{"formula": "β-Si₃N₄ (0001) with surface densities of 6.0 nm⁻² for NH₂ and 6.0 nm⁻² for NH", "case": "intact adsorbed SiPh(OMe)3, areal coverage of 0.67 per square nanometer", "xc": "r2SCAN on r2SCAN+rVV10 geometries", "adsorbate-induced vacuum level shift relative to the adsorbate-free surface [eV]": -0.19}
{"formula": "amorphous HfO₂ surface at a coverage of 6.7 F atoms per nm²", "case": "intact adsorbed AlMe2Cl, areal coverage of 0.84 per square nanometer", "xc": "r2SCAN on r2SCAN+rVV10 geometries", "remark": "one small patch, and a learned potential made the glass; the surface is metastable, as it has a lower form", "adsorbate-induced vacuum level shift relative to the adsorbate-free surface [eV]": 0.22}